First-principles data

We ran DFT (PBE) on a two-dimensional crystal of ordered NbSe$_{0.25}$S$_{0.25}$Te$_{1.5}$ (remark: doubtful: it includes the strain energy of another functional's geometry) and found that its mixing enthalpy ΔH$_{mix}$ with respect to Nb$_2$SeTe$_3$ and Nb$_2$STe$_3$ in the same 2D structure is -0.582 meV atom⁻¹.